Computed values

Compound, Space group, System, Method, Remark, Lowest eigenvalue of the saddle-point elastic dipole tensor relative to the orientation-averaged ground state (positive for lattice expansion) [eV], "ΔP_2 (ΔP_1 ≤ ΔP_2 ≤ ΔP_3), principal values of the saddle-point elastic dipole minus the orientation-averaged ground-state dipole, positive = expansive [eV]", Largest eigenvalue of ΔP_ij = P_ij(saddle) − ⟨P_ij(ground state)⟩ averaged over orientations (positive for lattice expansion) [eV]
hexagonal La2O3, P-3m1, "Be migration by the vacancy mechanism, path: the lowest for long-range travel within one plane, on La's site, paired with a vacancy of La, charge -4", r²SCAN, the pair may not be bound; a rival form or path lies close; not checked against measurements, 3.9, 6.1, 21.9